Calculated properties

In the lab, Y2O3 (Ia-3) shows a band gap of 5.6 eV (approximate). We ran HISS on A-type yttria (P$\bar{3}$m1) and found that its calculated largest energy gap near the Fermi level is 6.549 eV and its calculated energy gap between occupied and unoccupied states is 6.549 eV.

When Cr$_{Nb}$ in trigonal Ba$_3$SrNb$_2$O$_9$ (P$\bar{3}$m1) (1/4 substitution) is calculated with GW (G0W0@r2SCAN), the calculated largest energy gap near the Fermi level is 1.653 eV and the calculated energy gap between occupied and unoccupied states is 1.653 eV.

We ran r2SCAN+rVV10 on a neutral Li vacancy in Li2HgSiSe4 (I-42m) (32-atom cell) and found that its calculated largest energy gap near the Fermi level is 1.505 eV and its calculated energy gap between occupied and unoccupied states is 0.000 eV.

When As$_{Te}$ in orthorhombic K$_3$NbSe$_2$Te$_2$ (Fmm2) (1/8 substitution) is calculated with hybrid DFT (HSE06), the calculated largest energy gap near the Fermi level is 0.930 eV, the calculated energy gap between occupied and unoccupied states is 0.810 eV, the total spin moment per cell is 1 μ_B and the largest atomic spin magnetic moment is 0.392 μ_B.